DFT results

Compound; Case; Method; Remark; Core-level C 1s binding-energy shift (relative to C bonded to 3 H and C in gaseous Al(NEt2)3) [eV]
SiO2(101) (α-cristobalite, single SiOH: 4.9 nm⁻²); "C atom (in C12H31AlN3; bonded to 3 H and C; 1.6 Å above the adsorbate-free surface's top heavy atom; one of 3 alike) of reacted Al(NEt2)3 (turned into C12H31AlN3 (with H from the slab, on O)), adsorbate coverage of 0.61 per nm²"; HSE06 ΔSCF on r2SCAN+rVV10 geometries; "not checked against measurements; other products may be lower"; -0.09